Simulation summary

crystal  space group  system  theory  remark  r2SCAN energy of H2 fragments coadsorbed on neighboring sites [eV]
Y3PdSi3  C2/m  (20-1) surface  r2SCAN  on (20−1), next to Y  -0.51